crystal & space group & system & method & remark & result \\
\hline
Be2 Cd1 Se2 Te1 & No. 36 & - & r2SCAN & - & lowest zone-center optical phonon frequency (negative if imaginary) 50.56 cm⁻¹; average ε$_{∞}$ 6.592; directionally averaged long-wavelength refractive index 2.568 \\
Cd1 Mg4 S6 Zn1 & No. 12 & at 10 GPa & PBEsol & - & lowest zone-center optical phonon frequency (negative if imaginary) 83.64 cm⁻¹; average ε$_{∞}$ 6.634; directionally averaged long-wavelength refractive index 2.576 \\
RbGaC2O6 & R-3 & - & r2SCAN & - & volume per atom 13 Å3/atom \\
Co2 P2 Zr1 & No. 164 & - & PBEsol & - & E$_{form}$ -1.0 eV atom⁻¹ \\
Co1 Ge1 Ni1 Si3 & No. 160 & - & revTPSS & doubtful: it includes the strain energy of another functional's geometry & E$_{form}$ -0.4 eV atom⁻¹ \\
C6 Hf1 Ta3 V2 & No. 99 & - & r2SCAN+SOC & - & N(E) within ~0.4 eV of E$_{F}$ 0.443 states/eV per atom \\
ordered Ta$_{0.5}$Nb$_{0.5}$N & No. 174 & - & LDA & - & volume per atom 11 Å3/atom \\
Sc2AlN3 & P2/m & - & PET-OMAD-S (machine-learned potential) & without LO-TO splitting & highest-frequency Γ mode without LO–TO splitting 735 cm⁻¹ \\
C2 Ge6 Pb1 Si7 & No. 44 & +1.6% uniaxial strain along [001] & BEEF-vdW & - & N(E) within ~0.4 eV of E$_{F}$ 0.214 states/eV per atom \\
As1 Pd1 Y1 & No. 186 & - & LDA & - & E$_{form}$ -1.2 eV atom⁻¹ \\
Hf1 Li1 Sc2 & No. 123 & - & r2SCAN & - & E$_{form}$ 0.1 eV atom⁻¹ \\
Os2 Pb1 Ti1 & No. 225 & - & LDA & - & volume per atom 16 Å3/atom \\